Computed values

The (11-20) surface of ZnSiN2 in R3m (7.6 Å film) was studied in PBE, where its average nearest-neighbour interatomic distance equals 1.771 Å, its slab thickness d between the centres of the outermost atoms equals 6.913 Å and its closest atom–atom distance equals 1.643 Å.

Within PBEsol, a (11-20)-oriented surface of ordered Mg0.25Zn0.75S in P3m1, trigonal (5.7 Å film) is found to have an average nearest-neighbour interatomic distance of 2.283 Å, a slab thickness d between the centres of the outermost atoms of 4.261 Å and a closest atom–atom distance of 2.233 Å.

Within PBE, a (110)-oriented surface of cubic AlP (5.8 Å film) is found to have an average nearest-neighbour interatomic distance of 2.353 Å, a slab thickness d between the centres of the outermost atoms of 4.258 Å and a closest atom–atom distance of 2.334 Å.

Within LDA, a (110)-oriented surface of Ag (5.7 Å film) is found to have an average nearest-neighbour interatomic distance of 2.748 Å, a slab thickness d between the centres of the outermost atoms of 4.025 Å and a closest atom–atom distance of 2.748 Å.

Within PBE, a (10-10)-oriented surface of Zr3Ru3VSi2 in P-62m, hexagonal (17.2 Å film) is found to have an average nearest-neighbour interatomic distance of 2.595 Å, a slab thickness d between the centres of the outermost atoms of 16.13 Å and a closest atom–atom distance of 2.483 Å.

A (11-20)-oriented surface of HfSiC2 in R3m, rhombohedral (8.2 Å film) was studied in r2SCAN, where its average nearest-neighbour interatomic distance equals 1.927 Å, its slab thickness d between the centres of the outermost atoms equals 6.917 Å and its closest atom–atom distance equals 1.805 Å.

The (001) surface of Co in Fd-3m (4.3 Å film) was studied in PBEsol, where its average nearest-neighbour interatomic distance equals 2.249 Å, its slab thickness d between the centres of the outermost atoms equals 3.184 Å and its closest atom–atom distance equals 2.166 Å.

Within PBE, a (100)-oriented surface of BaZn2Ga2 in P4/nmm, tetragonal (6.8 Å film) is found to have an average nearest-neighbour interatomic distance of 2.783 Å, a slab thickness d between the centres of the outermost atoms of 4.781 Å and a closest atom–atom distance of 2.522 Å.

The (11-20) surface of Mg2Zn3S5 in R3m (3.9 Å film) was studied in PBEsol, where its average nearest-neighbour interatomic distance equals 2.278 Å, its slab thickness d between the centres of the outermost atoms equals 2.420 Å and its closest atom–atom distance equals 2.240 Å.

A (001) film of Ta (about 13 Å thick, with Ag for the outermost Ta) was studied in PBEsol, where its average nearest-neighbour interatomic distance equals 2.814 Å, its vertical distance between the top and bottom atoms equals 11.40 Å and its nearest-neighbor distance between a substituted site and the rest of the film equals 2.879 Å.

A (010)-oriented surface of ordered WGe0.5Si1.5 in Amm2, orthorhombic (9.1 Å film) was studied in PBEsol, where its average nearest-neighbour interatomic distance equals 2.529 Å, its slab thickness d between the centres of the outermost atoms equals 7.363 Å and its closest atom–atom distance equals 2.489 Å.

Within PBE, a (10-10)-oriented surface of NaNbS2 in P6_3/mmc, hexagonal (14.8 Å film) is found to have an average nearest-neighbour interatomic distance of 2.555 Å, a slab thickness d between the centres of the outermost atoms of 13.82 Å and a closest atom–atom distance of 2.448 Å.

A (001)-oriented surface of α-Ga (11.6 Å film) was studied in PBE, where its average nearest-neighbour interatomic distance equals 2.551 Å, its slab thickness d between the centres of the outermost atoms equals 9.066 Å and its closest atom–atom distance equals 2.531 Å.

Within r2SCAN, a (001)-oriented surface of pyrite-type RuS2 in Pa-3, cubic (11.2 Å film) is found to have an average nearest-neighbour interatomic distance of 2.224 Å, a slab thickness d between the centres of the outermost atoms of 9.628 Å and a closest atom–atom distance of 2.173 Å.

A (100) film of Fe2Co4Ni (about 10 Å thick (on the ordered crystal's own axes), with Mn for the outermost Co) was studied in PBEsol, where its average nearest-neighbour interatomic distance equals 2.437 Å, its vertical distance between the top and bottom atoms equals 9.244 Å and its nearest-neighbor distance between a substituted site and the rest of the film equals 2.480 Å.

Within PBEsol, a (100)-oriented surface of MnP-type IrSi (11.1 Å film) is found to have an average nearest-neighbour interatomic distance of 2.383 Å, a slab thickness d between the centres of the outermost atoms of 9.977 Å and a closest atom–atom distance of 2.350 Å.